{"formula": "wurtzite gallium(III) nitride", "sg": "P6_3mc, #186", "case": "point defect Ga_N, charge +1, spin 3/2, about C3v symmetry, nucleus: Ga with 4 N at 1.92 to 1.95 Å, 4.99 Å from the atom with the most spin, mean of 6 alike", "xc": "HSE06", "remark": "the isotropic part lacks core polarization", "A_iso(⁶⁹Ga) [MHz]": 10.3, "⁶⁹Ga anisotropic hyperfine parameter b (A∥ = a + 2b) [MHz]": 1.20}